Simulation summary

Calculations on Ge₅S₂Se₂Te in R3m, rhombohedral with HSE06 yield a calculated widest gap in the density of states around EF of 0.481 eV and a calculated energy gap between occupied and unoccupied states of 0.481 eV.
With LAK, we obtain for MgIrRhAl in F-43m a calculated electronic band gap of 0.00 eV.
Calculations on the WN₂(10-11) surface in P6₄22, hexagonal (7.9 Å thick layer) with HISS yield a calculated direct band gap of 1.651 eV.
Calculations on SrScAgSSe₂ in Cmcm, orthorhombic with HSE06 yield an a-axis length of 4.049 Å, a b-axis length of 13.45 Å, a lattice parameter c of 10.15 Å, a density ρ of 5.170 g cm⁻³, a mean nearest-neighbour distance of 2.644 Å and a shortest interatomic distance of 2.496 Å.
With HSE06, we obtain for the WPt₅(010) surface in Cmmm, orthorhombic (5.9 Å thick layer) a N(E) within ~0.2 eV of EF of 0.849 states/eV per atom.
With MS1, we obtain for the InBr₂(001) surface in Pnna, orthorhombic (10.3 Å thick layer) an E_vac − E_VBM of 6.77 eV.
With rVV10, we obtain for Cu substituting for Pt in a sheet of PtPdTe3S (1 in 4) a substitution energy of 1.17 eV.
Calculations on the HgGa₄As₄S(11-20) surface in R3m, rhombohedral (4.0 Å thick layer) with HSE06 (remark: doubtful: the cells may differ in a second way, such as a distortion that only some of them made, so their differences needn't come from the stated change) yield an E_vac − E_VBM of 5.84 eV.